Computed values

RhPtZnIn in Pmmm by HSE → electronic density of states near the Fermi level (within about 0.2 eV) 0.183 states/eV per atom, average Fermi velocity 8.687 10⁵ m/s, Voigt–Reuss–Hill shear modulus 71.07 GPa, E_VRH 187.9 GPa, Poisson's ratio (Voigt–Reuss–Hill average) 0.322, longitudinal acoustic velocity (polycrystalline average) 4.587 km/s
TeSbI in P3m1 by r2SCAN+rVV10 → calculated minimum direct energy gap 1.035 eV
In2BiCsBr6 in R3 by PET-OMat-S (machine-learned potential) → volume 43.9 Å³/atom
HfGeS2 in R-3m by HISS → electronic density of states near the Fermi level (within about 0.2 eV) 0.369 states/eV per atom, average Fermi velocity 7.598 10⁵ m/s
Sn3ZrS7Se in P3m1 by optB88-vdW → volume 23.8 Å³/atom
SnSi7 in Cm, +1.6% biaxial strain in the (001) plane by r²SCAN → total energy per atom referenced to zero strain 6.121 meV atom⁻¹, mean in-plane stress (negative in compression) 2.765 GPa
MoVSe4 in P-6m2 by r2SCAN+rVV10 (remark: without LO-TO splitting) → maximum zone-center phonon frequency (no LO-TO splitting) 359 cm^-1
Pb4BeS5 in R-3m by r²SCAN → volume 23.6 Å³/atom
Ir3Rb2CsS6 in Cm, -1% equibiaxial strain in (001) by PET-MAD-S 1.6+D3(BJ) (machine-learned potential) (remark: without LO-TO splitting) → maximum zone-center phonon frequency (no LO-TO splitting) 351 cm^-1
MoNbCSn in P-3m1 by GGA-PBEsol → resistivity ρ at 300 K 30.7 μΩ-cm
In3BP4 in Amm2 by HISS → calculated minimum direct energy gap 0.986 eV
InTl2YCl6 in R3 by GGA-PBEsol → lowest zone-center optical phonon frequency (negative if imaginary) 33.10 cm^-1, average electronic part of the relative permittivity 3.693, n_∞ (orientational average) 1.922, n_e − n_o -0.039